Computed values

DFT (r2SCAN) gives MgGa4 [Imma] a field gradient Vzz (Mg) of 0.70 ×10²¹ V/m², a field gradient's asymmetry (Mg) of 0.55, a quadrupole coupling size (Mg) of 3.38 MHz and a highest NQR line (Mg) of 0.962 MHz.

DFT (r2SCAN) gives V-phase Ti₄Ni₄Si₇ a field gradient Vzz (Ni) of -2.51 ×10²¹ V/m², a field gradient's asymmetry (Ni) of 0.37, a quadrupole coupling size (Ni) of 9.82 MHz and a highest NQR line (Ni) of 5.02 MHz.